Formula, Case, Method, Remark, Result
Pt(CH3)2(CO)2 adsorbed on Pt(111), -, rev-vdW-DF2, this method missed its lab check, "binding energy to the surface (negative if bound) -2.74 eV; formation energy referenced to solid Pt and gas-phase CH4, H2O and H2 3.54 eV"
gas-phase silylation MoH2(EtCp)2 + SiH4 → MoH(EtCp)2(SiH3) + H2, -, ωB97X-D3(BJ), -, length of the reacting Mo–H bond in the first reactant 1.67 Å; MBO(Mo–H) for the reacting bond in the first reactant 0.84; Hirshfeld partial charge on the Mo atom of the first reactant 0.35 e; R_H–Si (reacting bond in reactant 2) 1.48 Å; Mayer bond order of the second reactant's reacting hydrogen–silicon bond 0.96
glassy Al2SiO5, "reaction Si-O + HCl → Si-Cl + H-O of one molecule with one Si-O bond, attack on Si with 4 O ligands, at one bond of length 1.57 Å selected for a low TS, leaving O attached to 1 Si and 1 Al at 134° relative to the bond", r²SCAN on r²SCAN+rVV10 geometries, not checked against measurements; a learned potential made the glass; other bonds change too; the search is unsure in glasses with a metal; includes a lasting rearrangement of the glass, reactant complex energy with respect to the isolated molecule and the empty glass 0.58 eV
monoclinic (P21/c) Hf0.75Zr0.25O2 with Ga on 12.5% of the cation sites and compensating vacancies on 3.12% of the O sites, "stress-free, one quasi-random Hf21Zr7Ga4O62 cell", r²SCAN+rVV10, -, "mean static dielectric constant at fixed strain 17.8; smallest principal value of εr^S (static) 14.9; intermediate principal component of the static permittivity tensor (clamped) 18.3; largest principal low-frequency dielectric constant, clamped (fixed strain) 20.2"
aqueous-phase scission of the germanium–oxygen bond in Ge(OH)3-OGe(OH)3 (a molecular model for GeO2) by H3PO4, "explicit solvation by 6 further H2O, 1 mol dm⁻³ etchant, by an associative mechanism", ωB97M-V/SMD//B3LYP-D4, "this method missed its lab check; in ωB97M-V/SMD it lies below a neighboring minimum, so is no barrier from that side", ΔG(separated reactants → TS2) at 25 °C (H transfer) 28.9 kJ mol⁻¹
SiH2Cl2* dissociation to SiHCl2* + H* on the (111) face of Si-terminated CoSi2 carrying 3.4 acetylacetonate per nm², "1.49 nm² cell, acac: acetylacetonate", harmonic transition-state theory on r²SCAN+rVV10//rev-vdW-DF2, "the same calculation in rev-vdW-DF2 missed its lab check on clean surfaces' barriers; the layer has a lower arrangement that the search missed; the surface itself rearranges; counts from the reactant's rearranged layer; the top may be too high, as its layer is in a higher form than the reactant's", "log10 of the reactive sticking coefficient at 300 °C, neglecting site blocking by the layer -19.2"
interstitial O near the a-HfO2/a-InGaZnO4 interface, "a-HfO2 side, 5.5 Å from interface 2, nearest neighbors 2 Hf and 1 O (q = +2), 3 Hf (q = -2)", DFT-HSE06, one site in one model; a metastable level; not converged with the cell's size; its depth differs with its charge; this method missed its lab check, Fermi level above the amorphous InGaZnO4 VBM at which charge states -1 and -2 have equal formation energy 1.88 eV; conduction band minimum of amorphous InGaZnO4 minus the (-1/-2) charge transition level 0.74 eV; Fermi level above the amorphous HfO2 VBM at which charge states -1 and -2 have equal formation energy 1.50 eV; conduction band minimum of amorphous HfO2 minus the (-1/-2) charge transition level 4.06 eV
amorphous HfO2 on amorphous Al2O3, O atom (bonded to 2 Al at 1.77 to 1.78 Å and 1 Hf at 2.04 Å; 3.7 Å from the defect's centre; 1.0 Å into the amorphous Al2O3 from the interface) at interstitial H (charge +1; 0.7 Å into the amorphous HfO2 from the interface) in a stack, r²SCAN ΔSCF on HSE06 geometries, atoms' shifts narrowly missed their lab check; one small model of the interface; includes a wider rearrangement of the stack, "ΔBE (O 1s, same atom, with defect minus without) 0.10 eV"